Simulation summary

Within PBEsol, monoclinic Co3Pd4Ni3 [Cm] (-1.6% [100] uniaxial strain) is found to have a D(E) averaged from about 0.2 eV below to about 0.2 eV above E_F of 1.175 states/eV per atom, a spin polarization around the Fermi energy of -74.83 %, a highest spin moment of any atom of 1.930 Bohr magnetons, a strain energy per atom of 1.085 meV atom⁻¹ and a σ (uniaxial, tension positive) of -1.790 GPa.

Within HSE06@PBE, cubic ordered BaHf0.25Zr0.75O3 [Im-3m] (ε_biax = -1% in the (001) plane) is found to have a calculated bandgap energy of 5.15 eV.

cubic SrHF [F-43m] (ε_biax = -0.75% in the (001) plane) was studied in AM05, where its calculated smallest valence-to-conduction band gap at the same k-point equals 4.652 eV.

Experiment gives LiTaO3 (R3c) a shear modulus of 92.02 GPa (trigonal, 298 K, Hill average of measured adiabatic single-crystal elastic constants), a Young's modulus of 200 GPa (approximate value), a C11 of 229 GPa (trigonal, single crystal), a C12 of 47 GPa (single crystal, 298 K) and a C13 of 79 GPa. ferroelectric LiTaO3 [R3c] was studied in LDA, where its G_Hill equals 94.65 GPa, its Hill Young's modulus E_H equals 231.8 GPa, its c11 equals 248.6 GPa, its c12 equals 57.95 GPa and its c13 equals 93.60 GPa.

orthorhombic ordered SnS0.5Se0.5 [Pmn21] was studied in rev-vdW-DF2, where its calculated bandgap energy equals 0.59 eV.

orthorhombic WMo2VS8 [Imm2] (shear strain of +0.75% between the [001] and [010] directions) was studied in PBE, where its D(E) averaged from about 0.4 eV below to about 0.4 eV above E_F equals 0.230 states/eV per atom.

Within PBEsol, HfTiSiGe [Pm] (-2% biaxial strain in the (001) plane) is found to have a longest center-to-vertex distance in the Hf coordination polyhedron of 2.867 Å and an out-of-plane strain normal to (001) of 2.032 %.

Within LDA, tetragonal LuTaO4 [I-4m2] is found to have a c13 of 137.2 GPa, a c33 of 214.9 GPa, a c44 of 21.41 GPa, a Voigt-Reuss-Hill Poisson ratio ν_VRH of 0.385, a longitudinal sound speed in the polycrystalline material of 5.469 km/s and an isotropic aggregate V_S of 2.363 km/s.

orthorhombic MnCoBi [Pnma] was studied in PW91, where its calculated bandgap energy equals 0.00 eV.

cubic Cs2AuGaCl6 [Fm-3m] was studied in PBE, where its E_form equals -1.29 eV atom⁻¹.

As measured, Al (Fm-3m) has a shear modulus of 27 GPa (291 K), a Young's modulus of 70 GPa (bulk), a C11 of 112 GPa (single crystal, 293 K), a C12 of 61.3 GPa (cubic, single crystal, 298 K), a C44 of 28.5 GPa (cubic, single crystal, 298 K) and a Poisson's ratio of 0.34 (face-centered cubic). Within EAM (force field), face-centered cubic Al is found to have a G_Hill of 25.66 GPa, a Hill Young's modulus E_H of 69.08 GPa, a c11 of 104.6 GPa, a c12 of 59.95 GPa, a c44 of 28.15 GPa and a Voigt-Reuss-Hill Poisson ratio ν_VRH of 0.346.

Within r2SCAN+rVV10, BaPb2Sn3O9 [P4/mmm] (+4.5% uniaxial strain along [110], other dimensions held) is found to have a calculated smallest valence-to-conduction band gap at the same k-point of 1.817 eV.